Simulation summary

RPBE gives Al_Co at the Σ9 (221)[1$\bar{1}$0] STGB in fluorite-type CoSi$_{2}$ (solute concentration per unit boundary area: 0.79 nm⁻²) (remark: not checked against measurements) a segregation energy from the same sort of site in bulk CoSi2 (negative if bound) (most stable site) of -0.74 eV.